Task: estimate the DFT-PBEsol result for Sc2AgGeN4 in P-6m2.
Answer: volume 12.7 Å³/atom

Task: estimate the DFT-PBEsol result for NiFeMn2 in P4/mmm (-2.25% biaxial strain in the (100) plane).
Answer: volume 11.1 Å³/atom